{"compound": "CrCoCu2O4", "space_group": "C2/m", "system": "substitutional Ga on the Cr site, sublattice concentration 1/4", "method": "r²SCAN+rVV10", "calculated largest gap near EF [eV]": 1.276, "calculated occupied-unoccupied gap [eV]": 1.276}